{"formula": "alpha-cristobalite SiO₂ (101) surface, single silanol coverage 4.9 /nm²", "case": "reaction O-ZnCl* + Sb(SiMe3)3 → O-Zn(Sb(SiMe3)2)* + SiMe3Cl (ligand swap with a co-reactant; following O-H* + ZnCl2 → O-ZnCl* + HCl; the grafted Zn is bonded to one O and one OH of the surface), 1.63 nm² cell", "xc": "rev-vdW-DF2//r2SCAN+rVV10", "remark": "not checked against measurements; a lower path may exist", "ΔE‡ (from the adsorbed state) [eV]": 1.36, "ΔETS with reactants at infinite separation as reference [eV]": -0.03, "reverse barrier height with respect to the products in their adsorbed state [eV]": 1.14}